We ran TASK on the (101) surface plane of HfCuGeSi (space group No. 129) (10.3 Å thick) and found that its N(E) within ~0.2 eV of EF is 0.335 states/eV per atom.

When a Cd(Zn) center in Y5AgZn2 (space group No. 69) (sublattice concentration 1/8) is calculated with OFR2 (remark: doubtful: it includes the strain energy of another functional's geometry), the ΔE_sub is 0.26 eV.

We ran DFT (r2SCAN) on a P(Se) center in Pd3Tl2Se2 (space group No. 166) (sublattice concentration 1/8) and found that its a-axis length is 5.827 Å, its unit-cell parameter c is 15.03 Å, its average nearest-neighbor distance at the 3-coordinate dopant site is 2.286 Å and its per-atom volume change ΔV/V0 is -1.021 %.

We ran DFT (r2SCAN) on ZrRuAu2 (space group No. 123) (remark: doubtful) and found that its N(E) within ~0.4 eV of EF is 0.218 states/eV per atom.

We ran DFT (PBEsol) on BiIn3Se6 (space group No. 11) and found that its K0 is 25 GPa.

We ran DFT (PBEsol) on the (10-10) surface plane of LaPd2Ga (space group No. 194) (3.8 Å thick) and found that its N(E) within ~0.2 eV of EF is 0.781 states/eV per atom.

When a Pd(Ti)[0] center in Ti6IrPd (space group No. 200) (supercell of 32 atoms) is calculated with DFT (PBEsol), the N(E) within ~0.4 eV of EF is 1.235 states/eV per atom.

When Ga5As2Sb3 (space group No. 8) is calculated with PBEsol+D3, the theoretical energy separation between the highest filled and lowest empty states is 0.021 eV.